First-principles data

TiZrSi₂(100) [No. 31], d_slab = 3.7 Å by DFT (LDA) => density of states within about 0.2 eV of the Fermi level 0.752 states/eV per atom
L12 AgPt3 [Pm-3m], (111) surface, 4.5 Å film by DFT-PBEsol => surface energy 1.63 J/m2